Calculated properties

| compound | symmetry | system | method | volume [Å³ per atom] |
|---|---|---|---|---|
| ordered Hg0.75Zn0.25Se0.25S0.25Te0.5 | #156 | superlattice, 1/1 stacking | WC | 29.2 |
| Ba2SnPbO6 | P4/mmm | 1 + 1 superlattice | r2SCAN+rVV10 | 14.8 |
| LiYbAg2SbP | #164 | superlattice, 2/2 stacking | PBEsol | 19.0 |
| ordered GeHf0.5Zr0.5O3 | #6 | superlattice, 1/1 stacking | SevenNet-l3i5 (machine-learned potential) | 14.8 |